First-principles data

Formula	System	Theory	Magnetization integrated over the atomic spheres of the S at 129.6 fs [Bohr magnetons]
S/Cu(110) at a coverage of 16.7 atoms/nm²	recoil ejection of S from the surface, kick along the outward normal to the S atom, which has 4 S-Cu bonds to the surface and is outermost, 0.72 nm² cell at 0 K, one trajectory after a recoil of 5.734 eV	r²SCAN molecular dynamics	0.98